the gas-phase conversion of MoOCl₃ to MoO(SiH₃)Cl₂ via silylation by Si₂H₆ with release of SiH₃Cl was studied in transition-state theory with Eckart tunneling on ωB97M-V//ωB97X-D3(BJ) (remark: not checked against measurements), where its log10 of the per-collision reaction probability at 100 °C in the high-pressure limit equals -18.1, its log10 of the per-collision reaction probability at 200 °C in the high-pressure limit equals -15.6, its log10 of the per-collision reaction probability at 300 °C in the high-pressure limit equals -13.9 and its log10 of the per-collision reaction probability at 400 °C in the high-pressure limit equals -12.7.

SiFI₂* → SiI₂* + F* on Ni/Si-terminated NiSi(111) was studied in harmonic transition-state theory on rev-vdW-DF2 (remark: this method missed its lab check on barriers; the surface itself rearranges; a bond is so stretched that an adsorbate may be little more than its pieces; no saddle was found on the path), where its lg(k_rev/s⁻¹) at 300 °C, site-normalised, unit coverages equals 3.5.

the gas-phase reaction Al(acac)I2 → Al(CH3)I2 + CH3C(O)CHCO (acac: acetylacetonate) was studied in RPBE//PBE0-D3(BJ) (remark: the same calculation in ωB97M-V missed its lab check on main-group barriers; the saddle lies below the separated products; a bond opens before this saddle, over an unknown barrier), where its activation enthalpy at 298 K (one step) equals 253.3 kJ/mol.

a-InGaZnO (In:Ga:Zn = 3:1:2) with one O atom replaced by N (site: O, original coordination: 4 In (2.08, 2.16, 2.20, 2.28 Å)) was studied in DD-PBE0 (remark: a learned potential made the glass; not checked against measurements, and a related check on crystals missed; one site in one model), where its energy of reaction of ½N₂ with the oxygen vacancy of charge 0 to give a filled site of charge -1 (Fermi level at the bottom of the conduction band, negative if energetically favourable) equals 0.00 eV and its energy of reaction of ½N₂ with the oxygen vacancy of charge +2 to give a filled site of charge -1 (Fermi level at the bottom of the conduction band, negative if energetically favourable) equals -1.36 eV.